With r2SCAN meta-GGA, we obtain for O41Ru12Tl12 (Imm2) (remark: the magnetic order is undecided) a max. atomic moment of 1.19 μB, a saturation magnetisation μ_0M_s of 0.06 T and a min(E_non-FM) − EFM of -39 meV per magnetic atom.
Calculations on Gd3SiON3H2 (Cmc21) with r2SCAN meta-GGA (remark: the magnetic order is undecided) yield a max. atomic moment of 6.87 μB, a saturation magnetisation μ_0M_s of 0.60 T and a min(E_non-FM) − EFM of -1 meV per magnetic atom.